Calculations on ZnSiO3 in Ibam with DFT (PBEsol) yield a relative energy vs. the Cm polymorph of -227.5 meV atom⁻¹. With LAK, we obtain for Ta2O5 in Pmmn (remark: doubtful: it includes the strain energy of another functional's geometry) a relative energy vs. the Cm polymorph of -69.28 meV atom⁻¹. Calculations on zinc-blende Si₀.₅Ge₀.₅ in F4̄3m with r2SCAN meta-GGA (remark: doubtful: it includes the strain energy of another functional's geometry) yield a relative energy vs. the Cm polymorph of 7.62 meV atom⁻¹. Calculations on cubic ordered Si₀.₅Sn₀.₅ in Fm3̄m with DFT (PBEsol) (remark: doubtful: it includes the strain energy of another functional's geometry) yield a relative energy vs. the Cm polymorph of 12.64 meV atom⁻¹. With Stillinger-Weber (force field), we obtain for Cd4SeTe3 in R3m a relative energy vs. the Cm polymorph of 2.88 meV atom⁻¹. Calculations on tetragonal ordered In₀.₅Ga₀.₅Se in P4/ncc with r²SCAN+rVV10 (remark: doubtful: it includes the strain energy of another functional's geometry) yield a relative energy vs. the Cm polymorph of 20.70 meV atom⁻¹. With DFT (PBEsol), we obtain for monoclinic Ag1 F2 Li1 in C2/m a relative energy vs. the Cm polymorph of -57.32 meV atom⁻¹. With SevenNet-0 (machine-learned potential), we obtain for ilmenite cadmium metastannate a relative energy vs. the Cm polymorph of -116.7 meV atom⁻¹. With DFT (PBEsol), we obtain for 6H-silicon carbide (starting from the P63mc structure) (remark: doubtful: it includes the strain energy of another functional's geometry) a relative energy vs. the Cm polymorph of -608.7 meV atom⁻¹. Calculations on trigonal ordered CdSe₀.₅Te₀.₅ in P3m1 with DFT (PBE) (remark: doubtful: it includes the strain energy of another functional's geometry) yield a relative energy vs. the Cm polymorph of 2.60 meV atom⁻¹. Calculations on rhombohedral ordered Mg₀.₅Zn₀.₅O in R3̄m with r2SCAN meta-GGA (remark: doubtful: it includes the strain energy of another functional's geometry) yield a relative energy vs. the Cm polymorph of -4.10 meV atom⁻¹. With DFT (PBEsol), we obtain for rhombohedral zinc metastannate (ZnSnO₃) in R3c (remark: doubtful: it includes the strain energy of another functional's geometry) a relative energy vs. the Cm polymorph of -174.6 meV atom⁻¹. Calculations on trigonal ordered Ga₀.₅Al₀.₅As in P3m1 with DFT-LDA yield a relative energy vs. the Cm polymorph of 0.35 meV atom⁻¹. Calculations on zinc-blende Sn₀.₅Ge₀.₅ with r2SCAN meta-GGA yield a relative energy vs. the Cm polymorph of -64.28 meV atom⁻¹. Calculations on SiO2 in I41/amd with non-SCC DFTB (tight binding) yield a relative energy vs. the Cm polymorph of 312.1 meV atom⁻¹. Calculations on CuPt-type In₀.₅Ga₀.₅As with SCAN (remark: doubtful: it includes the strain energy of another functional's geometry) yield a relative energy vs. the Cm polymorph of 14.64 meV atom⁻¹. With DFT-LDA, we obtain for trigonal ordered Ga₀.₅Al₀.₅N in P3m1 (remark: doubtful: it includes the strain energy of another functional's geometry) a relative energy vs. the Cm polymorph of 2.34 meV atom⁻¹. Calculations on trigonal Al1 B1 N2 in P3m1 with rSCAN yield a relative energy vs. the Cm polymorph of 36.75 meV atom⁻¹. Calculations on CrB-type CuZr with PET-OMat-S (machine-learned potential) yield a relative energy vs. the Cm polymorph of 2.70 meV atom⁻¹. With LDA (VWN), we obtain for cubic La1 Na1 O6 Zr2 in Fm3̄m (remark: doubtful: it includes the strain energy of another functional's geometry) a relative energy vs. the Cm polymorph of 112.0 meV atom⁻¹. With DFT (PBE), we obtain for 4H-ZnS in P63mc (started as P63mc) a relative energy vs. the Cm polymorph of 0.59 meV atom⁻¹. Calculations on tetragonal ordered Mg₀.₅Cd₀.₅Te in P4̄m2 with r²SCAN+rVV10 yield a relative energy vs. the Cm polymorph of -1.49 meV atom⁻¹. Calculations on AuIn in R-3m with PET-OMAD-S (machine-learned potential) (remark: doubtful: it relaxed to a cell whose proportions differ from the given one's by over 8%) yield a relative energy vs. the Cm polymorph of -28.94 meV atom⁻¹.